First-principles data

Formula, Space group, System, Theory, Result
TiAuZn2, "P4/mmm, No. 123", -, PBEsol, V/N 15 A^3/atom
TiNb2Al9, "Fmmm, No. 69", -, PET-MAD-S 1.6 (machine-learned potential), E_form -0.5 eV atom⁻¹
ordered BeZn0.5Cd0.5Te2, "Pm, No. 6", -, PBEsol, V/N 26 A^3/atom
YCuInGa4, "P4/mmm, No. 123", -, PBEsol, mean density of states in a window of roughly ±0.2 eV centred on E_F 0.388 states/eV per atom; G_Hill 30.14 GPa; VRH Young's modulus 80.08 GPa; single-crystal elastic constant C11 118.2 GPa; single-crystal elastic constant C12 54.41 GPa; single-crystal elastic constant C13 53.80 GPa
L12 Pt3In, "Pm-3m, No. 221", +1.2% uniaxial strain along [001], r²SCAN, minimum optical phonon frequency ω_min at the Γ point (imaginary modes negative) 96.93 cm⁻¹
SnPbS4, P21/c, -, PET-OMat-S (machine-learned potential), compression modulus 39 GPa
BaY2S2Se2, "Cccm, No. 66", on the lattice of BaIn2S2Se2, HSE06, calculated minimum direct energy gap 2.870 eV
purple plague (AuAl2), "Fm-3m, No. 225", -0.5% biaxial strain in the (111) plane, PBEsol, mean density of states in a window of roughly ±0.2 eV centred on E_F 0.302 states/eV per atom; average Fermi velocity 10.92 10⁵ m/s; strain-induced change in total energy 0.504 meV per atom; average of the two in-plane principal stresses (tension taken as positive) -0.858 GPa
ordered Al1.5Ga0.5NAs, "Amm2, No. 38", -, PET-OMAD-S (machine-learned potential), V/N 16 A^3/atom
ZnSc2SeS3, "Cm, No. 8", -, PBEsol, transverse acoustic velocity v_T in polycrystalline form 1.655 km/s; elastic Debye temperature θ_D 190.1 K
HfS2, "Pca21, No. 29", -, vdW-DF, minimum optical phonon frequency ω_min at the Γ point (imaginary modes negative) 64.86 cm⁻¹
In4BiSb2Se, I-42m, -1% biaxial strain in the (100) plane, HSE06, mean density of states in a window of roughly ±0.2 eV centred on E_F 0.231 states/eV per atom; strain-induced change in total energy 0.986 meV per atom; average of the two in-plane principal stresses (tension taken as positive) -0.441 GPa